Q: What does DFT (PBE) give for Sc2PtGa (Fm-3m)?
A: The density of states N(E) averaged over approximately EF ± 0.2 eV is 0.596 states/eV per atom and the average band velocity magnitude at EF is 4.734 10⁵ m/s.

Task: estimate the SevenNet-0 (machine-learned potential) result for L12 MnNi₃.
Answer: longitudinal sound speed in the polycrystalline material 5.527 km/s, polycrystalline transverse sound velocity 2.638 km/s and θD from the mean sound velocity 394.1 K

Task: estimate the MACE-MPA-0 (machine-learned potential) result for Sn₃HgSe₄ (R3̄m).
Answer: wavenumber of the lowest-lying optical phonon at the Brillouin zone centre (negative if imaginary) 30.64 1/cm

Q: What does PBE0 give for InGaAlP3 (P3m1)?
A: The calculated VBM–CBM gap is 2.46 eV.

As measured, InAgTe2 (I-42d) has a formation enthalpy of -123 kJ/mol.
Task: estimate the DFT (r2SCAN) result for InAgTe₂ (P4̄2₁m).
Answer: formation energy per atom -0.22 eV/atom

Task: estimate the DFT (PBEsol) result for lithium orthotantalate (Pmn2₁) (+0.5% uniaxial strain along [001]).
Answer: energy difference ΔE with respect to the unstrained lattice 0.028 meV per atom and σ_uniaxial (tensile > 0) 0.109 GPa

Task: estimate the DFT (PBE) result for Ba₂SrTi₃O₉ (P4mm).
Answer: wavenumber of the lowest-lying optical phonon at the Brillouin zone centre (negative if imaginary) -104.1 1/cm

Q: What does HSE06@PBE give for thortveitite-type cadmium pyroarsenate (+0.75% biaxial strain in the (001) plane)?
A: The calculated direct gap Eg,dir is 3.608 eV.